Computed values

hexagonal boron nitride, defect pair of C at the N position and Be at the B position, at the measured lattice, charge 0, spin 1, about C2v symmetry, nucleus: N with 2 B at 1.41 to 1.42 Å and 1 Be at 1.51 Å, 2.75 Å from the atom with the most spin, mean of 2 alike by DD-PBE0 on HSE06 geometries (remark: the ground state is unsure) → ¹⁴N isotropic hyperfine coupling constant 3.53 MHz, ¹⁴N dipolar HFCC A_dip (A∥ = A_iso + 2A_dip) 1.23 MHz, ¹⁴N quadrupole coupling constant e²qQ/h -1.70 MHz, spin-up minus spin-down electron count in the atom's Voronoi cell 0.041 electrons
GaN (gallium nitride), defect pair of F at the N position and Ca at the Ga position, charge 0, spin 1/2, about C1 symmetry, nucleus: N with 4 Ga at 1.93 to 1.95 Å, 4.84 Å from the atom with the most spin by PBEsol on HSE06 geometries (remark: this charge is never the stable one) → ¹⁴N isotropic hyperfine coupling constant 6.35 MHz, ¹⁴N dipolar HFCC A_dip (A∥ = A_iso + 2A_dip) 0.57 MHz, ¹⁴N quadrupole coupling constant e²qQ/h -0.16 MHz, spin-up minus spin-down electron count in the atom's Voronoi cell 0.013 electrons
C-type yttrium oxide, defect pair of a H interstitial defect and N at the O position, charge -1, spin 1/2, about C1 symmetry, nucleus: N with 1 H at 1.03 Å and 4 Y at 2.32 to 2.43 Å, part of the defect, 2.43 Å from the atom with the most spin by PBEsol on HSE06 geometries (remark: this charge is never the stable one) → ¹⁴N isotropic hyperfine coupling constant 3.99 MHz, ¹⁴N dipolar HFCC A_dip (A∥ = A_iso + 2A_dip) 0.20 MHz, ¹⁴N quadrupole coupling constant e²qQ/h 2.39 MHz, spin-up minus spin-down electron count in the atom's Voronoi cell 0.005 electrons
AlN (aluminum nitride), defect pair of Si at the Al position and Li at the Al position, charge 0, spin 1/2, about C1 symmetry, nucleus: N with 4 Al at 1.89 to 1.90 Å, 2.88 Å from the atom with the most spin by r2SCAN on HSE06 geometries (remark: in a test radical the isotropic part was over 25% off the all-electron value) → ¹⁴N isotropic hyperfine coupling constant 4.45 MHz, ¹⁴N dipolar HFCC A_dip (A∥ = A_iso + 2A_dip) 2.61 MHz
sinoite (disilicon dinitride oxide), defect pair of Al at the Si position and Al at the Si position, charge -1, spin 1/2, about C1 symmetry, nucleus: N with 2 Si at 1.68 to 1.70 Å and 1 Al at 1.82 Å, 2.85 Å from the atom with the most spin by DD-PBE0 on HSE06 geometries → ¹⁴N isotropic hyperfine coupling constant 5.95 MHz, ¹⁴N dipolar HFCC A_dip (A∥ = A_iso + 2A_dip) 1.75 MHz, ¹⁴N quadrupole coupling constant e²qQ/h -1.52 MHz, spin-up minus spin-down electron count in the atom's Voronoi cell 0.031 electrons
HfSiO4 (space group I41/amd), Al on Si's site next to N on O's site, charge +1, spin 1/2, about C1 symmetry, nucleus: N with 1 O at 1.43 Å, 1 Al at 1.94 Å and 1 Hf at 2.15 Å, part of the defect and with the most spin by PBEsol on HSE06 geometries (remark: this charge is never the stable one) → ¹⁴N isotropic hyperfine coupling constant 24.5 MHz, ¹⁴N dipolar HFCC A_dip (A∥ = A_iso + 2A_dip) 38.5 MHz, ¹⁴N quadrupole coupling constant e²qQ/h -7.13 MHz, spin-up minus spin-down electron count in the atom's Voronoi cell 0.746 electrons
beta-silicon nitride (space group P63/m), defect pair of a Si-on-N antisite and Ge at the Si position, charge +2, spin 1/2, on the N site with 3 Si at a mean 1.74 Å, about Cs symmetry, nucleus: N with 3 Si at 1.72 to 1.74 Å, 3.99 Å from the atom with the most spin, mean of 2 alike by PBEsol on HSE06 geometries → ¹⁴N isotropic hyperfine coupling constant 1.83 MHz, ¹⁴N dipolar HFCC A_dip (A∥ = A_iso + 2A_dip) 0.71 MHz, ¹⁴N quadrupole coupling constant e²qQ/h -2.09 MHz, spin-up minus spin-down electron count in the atom's Voronoi cell 0.012 electrons
monoclinic hafnium oxide (space group P21/c), defect pair of N at the O position and In at the Hf position, charge -1, spin 1/2, on the O site with 3 Hf at a mean 2.08 Å, about C1 symmetry, nucleus: N with 2 Hf at 2.10 to 2.16 Å and 1 In at 2.11 Å, part of the defect and with the most spin by DD-PBE0 on HSE06 geometries (remark: this charge is never the stable one) → ¹⁴N isotropic hyperfine coupling constant 19.5 MHz, ¹⁴N dipolar HFCC A_dip (A∥ = A_iso + 2A_dip) 37.7 MHz, ¹⁴N quadrupole coupling constant e²qQ/h 6.08 MHz, spin-up minus spin-down electron count in the atom's Voronoi cell 0.875 electrons